DFT (r2SCAN) gives Br bound to a monovacancy in Pt (platinum) (#225) (Br coordinated by 12 Pt) (remark: run without spin, though r2SCAN would give the crystal moments; rough, from a coarse k-mesh) a relaxation volume of 6.9 Å³.
DFT (r2SCAN) gives the Zr(Al)–Ca(Al) complex in sapphire (aluminum oxide) (most stable geometry for each charge state) (remark: not checked against measurements) a relaxation volume in charge state +1 with the Fermi level at the valence band maximum of 23.4 Å³ and a V_rel (q = +1, EF = CBM) of 31.4 Å³.